Al2NP (space group P3m1), under uniaxial strain of +2.4% in the [1-100] direction, other dimensions fixed
functional: DFT (PBE)
strain energy per atom: 4.808 meV per atom
longitudinal stress in uniaxial tension (+) or compression (−): 4.227 GPa

TaSnS3Se, sheet, biaxial strain ε_∥ = +2%
functional: SevenNet-0 (machine-learned potential)
strain energy per atom: 4.775 meV per atom
mean in-plane 2D stress (positive = tensile): 0.943 N/m

CoNi3GeSi3 (space group Pm), +6.75% shear strain between [100] and [010]
functional: MACE-MPA-0 (machine-learned potential)
strain energy per atom: 21.40 meV per atom
shear stress: 8.174 GPa

B2 PdAl (space group Pm-3m), -1% biaxial strain in the (110) plane
functional: MEAM (force field)
strain energy per atom: 1.953 meV per atom
⟨σ_∥⟩ (tension positive): -2.421 GPa

Ga3AlP4 (space group Pmm2), +3.38% shear strain between [100] and [010]
functional: PW91
strain energy per atom: 2.594 meV per atom
shear stress: 1.163 GPa

InGaAsSb (space group R3m), +3% biaxial strain parallel to (0001), zero out-of-plane strain
functional: PET-OMAD-S (machine-learned potential)
strain energy per atom: 16.09 meV per atom
⟨σ_∥⟩ (tension positive): 2.853 GPa

Mo4SSe3Te4 (space group P3m1), -1.6% biaxial strain in the (0001) plane
functional: PET-OMat-S+D3(BJ) (machine-learned potential)
strain energy per atom: 6.840 meV per atom
⟨σ_∥⟩ (tension positive): -3.275 GPa

Ba2ZrTiO6 (space group P4/mmm), -2% biaxial strain in the (110) plane
functional: rigid-ion Morse (force field)
strain energy per atom: 12.19 meV per atom
⟨σ_∥⟩ (tension positive): -7.265 GPa